{"formula": "AlAu4Ti", "sg": "C2/m", "xc": "DFT (r2SCAN)", "elastic shear modulus [GPa]": 47.1, "Young's modulus [GPa]": 129, "Poisson ratio (ν)": 0.36, "ρ_calc [g/cm³]": 14.4, "bulk modulus [GPa]": 157, "universal anisotropy": 1.8}
{"formula": "C10H8CdCl2I2N2", "sg": "P21/c", "xc": "r2SCAN+rVV10", "elastic shear modulus [GPa]": 3.6, "Young's modulus [GPa]": 9.6, "Poisson ratio (ν)": 0.35, "ρ_calc [g/cm³]": 2.66, "bulk modulus [GPa]": 8.9, "universal anisotropy": 13}
{"formula": "Au3AgCa4", "sg": "Pmm2", "xc": "DFT (r2SCAN)", "elastic shear modulus [GPa]": 19.0, "Young's modulus [GPa]": 50.4, "Poisson ratio (ν)": 0.33, "ρ_calc [g/cm³]": 6.98, "bulk modulus [GPa]": 48.2, "universal anisotropy": 0.46}
{"formula": "ZnAu2Ba5", "sg": "I4/mcm", "xc": "DFT (r2SCAN)", "elastic shear modulus [GPa]": 5.8, "Young's modulus [GPa]": 15.8, "Poisson ratio (ν)": 0.37, "ρ_calc [g/cm³]": 5.98, "bulk modulus [GPa]": 20.0, "universal anisotropy": 0.14}
{"formula": "Ag5RuY6", "sg": "Cmmm", "xc": "DFT (r2SCAN)", "elastic shear modulus [GPa]": 28.9, "Young's modulus [GPa]": 77.1, "Poisson ratio (ν)": 0.33, "ρ_calc [g/cm³]": 7.04, "bulk modulus [GPa]": 77.1, "universal anisotropy": 0.13}
{"formula": "Zn2PtIr", "sg": "P4/mmm", "xc": "DFT (r2SCAN)", "elastic shear modulus [GPa]": 75.8, "Young's modulus [GPa]": 203, "Poisson ratio (ν)": 0.34, "ρ_calc [g/cm³]": 15.6, "bulk modulus [GPa]": 215, "universal anisotropy": 1.4}
{"formula": "K4GeO4", "sg": "P-1", "xc": "DFT (r2SCAN)", "elastic shear modulus [GPa]": 14.0, "Young's modulus [GPa]": 37.6, "Poisson ratio (ν)": 0.35, "ρ_calc [g/cm³]": 2.95, "bulk modulus [GPa]": 39.7, "universal anisotropy": 2.7}
{"formula": "Al4Ga2Ca3", "sg": "C2/m", "xc": "DFT (r2SCAN)", "elastic shear modulus [GPa]": 38.4, "Young's modulus [GPa]": 91.9, "Poisson ratio (ν)": 0.20, "ρ_calc [g/cm³]": 2.99, "bulk modulus [GPa]": 46.8, "universal anisotropy": 0.83}
{"formula": "La8Ge5S", "sg": "I-4", "xc": "DFT (r2SCAN)", "elastic shear modulus [GPa]": 25.8, "Young's modulus [GPa]": 66.7, "Poisson ratio (ν)": 0.29, "ρ_calc [g/cm³]": 6.21, "bulk modulus [GPa]": 53.2, "universal anisotropy": 0.16}
{"formula": "CdCsPO4", "sg": "P2_1", "xc": "DFT (r2SCAN)", "elastic shear modulus [GPa]": 13.7, "Young's modulus [GPa]": 35.7, "Poisson ratio (ν)": 0.31, "ρ_calc [g/cm³]": 4.57, "bulk modulus [GPa]": 27.5, "universal anisotropy": 1.4}
{"formula": "Fe2CoSnC", "sg": "Cmmm", "xc": "DFT (r2SCAN)", "elastic shear modulus [GPa]": 83.8, "Young's modulus [GPa]": 216, "Poisson ratio (ν)": 0.29, "ρ_calc [g/cm³]": 8.49, "bulk modulus [GPa]": 171, "universal anisotropy": 0.31}
{"formula": "Ba5P5I3", "sg": "C2/m", "xc": "r2SCAN+rVV10", "elastic shear modulus [GPa]": 15.3, "Young's modulus [GPa]": 39.3, "Poisson ratio (ν)": 0.29, "ρ_calc [g/cm³]": 4.45, "bulk modulus [GPa]": 31.0, "universal anisotropy": 1.2}
{"formula": "Pt7Cr", "sg": "Fm-3m", "xc": "DFT (r2SCAN)", "elastic shear modulus [GPa]": 68.6, "Young's modulus [GPa]": 189, "Poisson ratio (ν)": 0.37, "ρ_calc [g/cm³]": 19.4, "bulk modulus [GPa]": 251, "universal anisotropy": 0.17}
{"formula": "C12H10BiBr3N2", "sg": "P-1", "xc": "r2SCAN+rVV10", "elastic shear modulus [GPa]": 8.9, "Young's modulus [GPa]": 23.1, "Poisson ratio (ν)": 0.29, "ρ_calc [g/cm³]": 2.89, "bulk modulus [GPa]": 12.2, "universal anisotropy": 18}
{"formula": "In2ScCa", "sg": "P4/mmm", "xc": "DFT (r2SCAN)", "elastic shear modulus [GPa]": 24.9, "Young's modulus [GPa]": 64.5, "Poisson ratio (ν)": 0.29, "ρ_calc [g/cm³]": 5.21, "bulk modulus [GPa]": 51.9, "universal anisotropy": 4.7}
{"formula": "Cr3Rh5", "sg": "Cmmm", "xc": "DFT (r2SCAN)", "elastic shear modulus [GPa]": 126, "Young's modulus [GPa]": 315, "Poisson ratio (ν)": 0.25, "ρ_calc [g/cm³]": 10.2, "bulk modulus [GPa]": 208, "universal anisotropy": 0.63}